Computed values

W2Sr5N7 (space group P-1, No. 2) was studied in r²SCAN, where its V/N equals 18.1 Å3/atom.